Calculated properties

ferroelectric o-phase (Pca21) Hf₀.₅Zr₀.₅O₂ (001) layer between two grounded Mo (110) contacts, 8 cation planes thick, ordered alloy, bcc Mo strained to fit the film, abrupt single-domain model, polarization counted from cubic fluorite, with 1/2 O added and 1/2 H added for each outermost cation at its top interface, polarized away from the top interface by LDA on r2SCAN+rVV10 geometries (remark: not checked against measurements; includes any change in the interface's reconstruction) => energy change from the stoichiometric interface (relative to O2 and H2 at 0 K, uncorrected) -5.01 eV per OH added